First-principles data

| Formula | Symmetry | Case | Functional | Remark | Result |
|---|---|---|---|---|---|
| CaCu2O3 | Pmmn | Au substituting for Cu, 1 in 16 | r2SCAN meta-GGA | doubtful: the cells may differ in a second way, such as a distortion that only some of them made, so their differences needn't come from the stated change | density of states within about 0.4 eV of the Fermi level 0.254 states/eV per atom |
| Ba2IrZnO6 | Fm-3m | S substituting for O, 4.17% S | r2SCAN meta-GGA | not the ground state | net spin moment of the cell 11.98 μB; largest spin moment on one atom 1.302 μB |